Calculated properties

Si(100)-(2×1):H with one H bonded to each Si of every dimer, band of the antisymmetric N-C stretch of CH3 bonded to N (mixed with the rock of CH3 bonded to N; one mode per cell) at the reacting site after the step Si-H* + Mo(NtBu)2(NMe2)2 → Si-Mo(NtBu)2(NMe2)* + HNMe2, supercell cross-section 1.2 nm²
functional: GGA-PBEsol
remark: not checked against measurements; the product may have lower forms
IR intensity per cell with the field normal to the surface: 0.0 km/mol

SiH₂Cl₂ adsorbed on (2×2)-reconstructed GaAs(100) ending in As-S pairs, coverage 0.78 × 10¹⁴ cm⁻², molecular state
functional: RPBE-D3//r²SCAN+rVV10
remark: not checked against measurements
E_slab+ads − E_slab − E_ads,free: -0.50 eV

β-phase Si₃N₄(0001) with mixed surface termination, 6.0 NH₂ plus 6.0 NH per nm², etch step (*N)2(*NH)Si(NH2) + HCl(g) + H2O(g) → (*N)2(*NH)SiCl + H2O(g) + NH3(g) (HCl replacing NH2, with H2O as the proton's relay), 1.50 nm^2 surface supercell
functional: RPBE//r²SCAN+rVV10
remark: r2SCAN+rVV10 missed its lab check on barriers; a higher saddle may lie on the way; the saddle covers only a later part of the step; the saddle covers only part of the step
reverse reaction barrier with the products still adsorbed: 1.73 eV

Ni(111) substrate under thermal ALD of Ni (Ni(dmap)2 dose, then (CH₃)₂NNH₂), doses: 10 Pa for 2 s then 100 Pa for 10 s, with 5 s purges, dmap: 1-dimethylamino-2-propoxide
functional: a mean-field microkinetic model on optB88-vdW//rev-vdW-DF2 (worse than guessing on published processes)
remark: this model missed its lab check; the model has no sink for the precursor's carbon, so any that stays limits growth; no growth of Ni, with solid C favoured; that may be false, as this functional puts deposition too far uphill; the precursor alone deposits more if its residues can form a compound
net Ni growth per cycle at 200 °C: 0.015 atoms/nm²

amorphous mixed oxide of indium, gallium and zinc in the atomic proportions 2:1:1, O atom (bonded to 3 In and 1 Ga; 3.56 Å from the defect) at an O vacancy with one H 2.6 Å away (charge -1; as H on metal; the missing O was bonded to 2 In and 2 Zn; the metals nearest to the vacant site are Zn at 1.6 Å, In at 1.9 Å, In at 2.1 Å, Zn at 2.5 Å and Zn at 3.5 Å)
functional: r²SCAN
remark: not checked against measurements; a learned potential made the glass; metals trap two of the electrons, and in HSE06 such forms are almost never as stable as charge +1; without the cell's charged background, about 0.2 eV higher per unit of positive charge; with the core hole its sign may differ
initial-state O 1s core-level shift (CLS) from the mean O binding energy in the defect-free film: 0.59 eV
initial-state O 1s core-level shift (CLS) from the same atom's binding energy in the pristine structure: -0.03 eV

Cd-doped zinc-blende ZnS (8.33% of cations replaced), zero pressure, one Zn₄₄Cd₄S₄₈ SQS
functional: r²SCAN+rVV10
effective coordination number of zinc: 4.0
average bond distance of Zn to its bonded neighbors: 2.329 Å
effective coordination number of cadmium: 4.0
average bond distance of Cd to its bonded neighbors: 2.499 Å
effective coordination number of sulfur: 4.0
average bond distance of S to its bonded neighbors: 2.338 Å

wurtzite GaN (P63mc), interstitial W, charge +1, spin 1/2, about Cs symmetry, nucleus: Ga with 4 N at 1.93 to 1.96 Å, 4.01 Å from the atom with the most spin, mean of 2 alike
functional: DD-PBE0 on HSE06 geometries
remark: the sign means little, as η is near 1
⁶⁹Ga quadrupolar coupling constant CQ: 9.24 MHz

h-BN, Mg-vacancy pair (Mg(B)–V(N)), at the measured lattice, charge +1, spin 1/2, about Cs symmetry, nucleus: N with 3 B at 1.44 Å, 2.44 Å from the atom with the most spin, mean of 2 alike
functional: DD-PBE0 on HSE06 geometries
¹⁴N isotropic hyperfine coupling constant: 4.95 MHz
dipolar hyperfine coupling T of ¹⁴N (A∥ = A_iso + 2T): 1.60 MHz
CQ(¹⁴N): 0.20 MHz
spin density integrated over the atom's Voronoi cell: 0.026 electrons

(111) surface of TiN with every site of the next N layer taken by NH, band of the Mo-Cl stretch of Cl bonded to Mo (mixed with the antisymmetric Ti-N stretch of N bonded to Mo and three Ti; one mode per cell) at the reacting site after the step N-H* + MoO2Cl2 → N-MoO2Cl* + HCl, supercell cross-section 0.9 nm²
functional: GGA-PBEsol
remark: an idealized termination; the product may have lower forms
average bond length for the stretching mode: 2.302 Å

bixbyite In2O3 (Ia-3), Te on O's site, charge +1, spin 1/2, about C1 symmetry, nucleus: O with 3 In at 2.18 to 2.22 Å and 1 Te at 2.25 Å, 2.25 Å from the atom with the most spin
functional: r²SCAN on HSE06 geometries
remark: this charge is never the stable one
¹⁷O quadrupole coupling constant: -4.24 MHz
spin density integrated over the atom's Voronoi cell: 0.251 electrons

α-cristobalite SiO2(101) with 4.9 single silanols per nm², band of the Hf-Cl stretch of Cl bonded to Hf (2 modes per cell) at the reacting site after the step O-HfCl3* + H2O2 → O-HfCl2(OOH)* + HCl (earlier: HfCl4 binds at O-H and loses Cl as HCl), 1.6 nm² cell
functional: GGA-PBEsol
remark: the product may have lower forms
average bond length for the stretching mode: 2.366 Å

one carbon atom on suspended defect-free monolayer 1H-WS₂
functional: RPBE-D3(0) on r²SCAN+rVV10 geometries
remark: barely checked against measurements; a lower state that displaces an atom of the sheet isn't counted
atomic binding energy at the strongest binding site (free-atom reference, exothermic positive): 2.49 eV

m-ZrO₂, Ge-Ge pair (Ge(Zr)–Ge(Zr)), charge +1, spin 1/2, about Ci symmetry, nucleus: Ge with 5 O at 1.82 to 1.96 Å, part of the defect, 1.85 Å from the atom with the most spin, mean of 2 alike
functional: HSE
remark: the sign means little, as η is near 1
⁷³Ge quadrupolar coupling constant: 23.8 MHz
asymmetry of the EFG tensor: 0.98

sinoite (Si₂N₂O), vacancy-vacancy pair (V(O)–V(Si)), lowest-energy configuration for each charge state
functional: DD-r²SCAN
remark: the spin is unsure; not checked against measurements
defect relaxation volume for q = 0: 2.9 Å3

cubic SrTiO₃ (Pm-3m) with a 3.7% La fraction on the Sr sublattice (6.2×10²⁰ cm⁻³), periodic charge-neutral doping, pristine r2SCAN lattice constants, SOC not included
functional: LAK on r²SCAN geometries
remark: not checked against measurements; forms that distort the whole host were lower
Fermi level relative to the conduction band minimum: 0.107 eV

HF-dosed clean amorphous HfO₂, 0.8 HF/nm², recoil ejection of F from the surface, F recoil perpendicular to and away from the surface, site 0.21 Å below the outermost atom, 1 F–Hf surface bond, cell area 1.19 nm², 0 K
functional: HSE06 on r²SCAN geometries
remark: not checked against measurements; a learned potential made the glass
neutral F removal energy at frozen geometry: 7.04 eV

adsorbed atomic Ni on Si-terminated NiSi₂(111) precovered with 5.2 × 10¹⁴ Cl atoms/cm², cell cross-section 1.15 nm^2
functional: r²SCAN+rVV10//rev-vdW-DF2
remark: the same calculation in rev-vdW-DF2 missed its lab check on clean surfaces
ΔEf (reference: Ni(s)): -0.55 eV
ΔE_ads relative to the clean surface (positive = weaker adsorption): -0.26 eV

wurtzite BeO (P6₃mc, #186), Ag atom occupying a Be lattice site
functional: DD-RSH-CAM
remark: this method missed its lab check on levels
E_ZPL (electron capture, initial charge 0): 7.61 eV
Franck–Condon shift for electron capture at charge 0: 1.25 eV
average phonon energy ⟨ħω⟩ for electron trapping at a defect of charge 0: 101 meV
S (Huang–Rhys, lower bound) for e⁻ capture at q = 0: 12.3
classical activation energy for non-radiative electron capture by a centre of charge 0: 8.12 eV
emission peak energy for radiative electron capture in charge state 0: 6.36 eV

β-Ga₂O₃ (C2/m, #12), N-vacancy pair (N(O)–V(Ga)), Ga site with 4 O neighbours at a mean 1.84 Å and O site with 3 Ga neighbours at a mean 1.87 Å, magnetic moment 1 μ_B at q = +1 and 2 μ_B at q = 0, metastable configuration at q = +1
functional: r²SCAN
remark: it has rearranged away from the named sites; the same atoms are lower as another defect; one charge is never the lowest (negative U); such energies were too low in their lab check
vertical photoionisation energy for electron release from charge state 0: 3.01 eV

cassiterite (SnO₂), P atom occupying an O lattice site, total magnetization (μB): 1 for q = +4, 0 for q = +3
functional: DD-r²SCAN
remark: it has rearranged away from the named sites; one charge is never the lowest (negative U); the same atoms are lower as another defect; an unsure charge correction; such values missed their lab check
vertical photoionisation energy for electron release from charge state +3: 1.57 eV
photon energy of vertical emission on hole capture at charge +3, if radiative: 2.41 eV

2H polytype of MoS₂ (P63/mmc) with zirconium replacing 12.5% of the molybdenum (2.3×10²¹ dopant atoms per cm³), layered bulk crystal, periodic neutral dopants, pristine r2SCAN+rVV10 cell, no SOC
functional: LAK on r²SCAN+rVV10 geometries
remark: the same calculation in HSE06 missed its lab check
optical mass m_opt of the pristine host in the rigid-band approximation (RBA) at equivalent hole doping: 1.09 m_0
bare plasma energy for the same number of holes in the rigid bands of the undoped host: 2.42 eV

wurtzite AlN (P6₃mc, #186), B-Mg pair (B(Al)–Mg(Al)), charge -1, C1 symmetry, atom: the defect's B, with 4 N as neighbours
functional: HSE06 at r²SCAN's lattice
highest local vibrational mode (LVM) frequency with only this atom allowed to move: 718 1/cm

tetragonal SrTiO3 (I4/mcm), Mo on Ti's site, charge 0, spin 1, about C4h symmetry, nucleus: Ti with 6 O at 1.88 to 1.99 Å, 3.9 Å from the atom with the most spin, mean of 2 alike
functional: PBEsol on HSE06 geometries
remark: some of the distortion may be the host's own
spin density integrated over the atom's Voronoi cell: 0.101 electrons

surface reaction cyclo[C(CH₂CH₃)(SiH₂)CHCHCHCH](ads) → EtCp(ads) + SiH₂(ads) on CoSi₂(110) with mixed Co/Si termination
functional: optB88-vdW//rev-vdW-DF2
remark: not checked against measurements
ΔrE for separately adsorbed species: 0.21 eV

Ta(110) with 0.8×10¹⁴ Cl/cm² on its terrace, etch step *TaCl + *Cl → TaCl2(g) (the Ta is an adatom, and takes Cl from the terrace), 1.23 nm^2 surface supercell
functional: rev-vdW-DF2//r²SCAN+rVV10
remark: not checked against measurements; a higher saddle may lie on the way; its electronic state is in doubt; the open-shell product is less sure
overall energy barrier, desorption included (largest energy rise from any state to any later state): 5.79 eV

protonolysis reaction ReF₆(g) + N₂H₄(g) → Re(NH₂NH)F₅(g) + HF(g)
functional: PW6B95-D3(BJ)//ωB97X-D3(BJ)
remark: the same calculation in ωB97M-V missed its lab check on transition metals' reaction enthalpies; spin-contaminated; strong spin-orbit coupling is left out
molar reaction enthalpy ΔrH at T = 298 K: -95.6 kJ/mol

amorphous Ga-Zn-O with Ga:Zn = 1:1, Ga atom (bonded to 5 O at 1.86 to 2.23 Å), defect-free, melt-quenched sample 4
functional: r²SCAN
remark: such values missed their lab check; a learned potential made the glass
⁷¹Ga quadrupole coupling constant (C_Q): -16.4 MHz
asymmetry ηQ of the quadrupole coupling tensor: 0.78

clean Cu(111) surface, O atom (bonded to C and Hf; one of 2 alike) of intact adsorbed Hf(OtBu)4, surface coverage 0.67 nm⁻²
functional: RPBE ΔSCF on r²SCAN+rVV10 geometries
remark: not checked against measurements
core-level O 1s binding-energy shift (relative to O bonded to C and Hf in gaseous Hf(OtBu)4, after adding the adsorbate-free surface's work function): -0.51 eV

NbAl3 (I4/mmm), interstitial B, most stable site, B next to 4 Al and 2 Nb, B taken from α-rhombohedral B
functional: r²SCAN
remark: not checked against measurements
dissolution energy neglecting zero-point vibrations: 1.66 eV

intermediate in the aqueous cleavage of the Si-H bond of Si-H on the dimer of a nine-atom cage cut from Si(100) and capped with H (a cluster model of silicon) by F⁻, 3 further explicit waters, etchant at 1 mol/L, associative path; at this point: adduct
functional: ωB97M-V/SMD//B3LYP-D4
Wiberg bond index (WBI) for the Si-H bond to the departing group: 0.90
IAO partial charge of the central Si: 0.37 e
charge of the departing H atom in the intrinsic atomic orbital basis: -0.14 e
WBI of the newly formed Si–F bond: 0.25

BiSbTe3 (P2/m), W on Bi's site, an ordered alloy
functional: r²SCAN+rVV10
shortest W–Te bond length, q = +3: 2.71 Å
off-centre displacement of the W atom at charge +3: 0.18 Å
shortest W–Te bond length, q = 0: 2.78 Å
off-centre displacement of the W atom at charge 0: 0.24 Å

CuAl₂ (I4/mcm, #140), freestanding 4.8 nm (110) film, 45 atomic planes thick, aluminum outermost on each side, initially 1.35 Å from the aluminum plane beneath, conduction along [001] at 300 K, decomposed by atomic-sphere weights
functional: r²SCAN
G_layer/G_total (ballistic, layer 1 from the top, Al): 2.1 %
G_layer/G_total (ballistic, layer 2 from the top, Al): 0.9 %
G_layer/G_total (ballistic, layer 3 from the top, Cu): 4.9 %
G_layer/G_total (ballistic, layer 4 from the top, Al): 0.9 %
G_layer/G_total (ballistic, layer 5 from the top, Al): 2.0 %
G_layer/G_total (ballistic, layer 6 from the top, Al): 1.0 %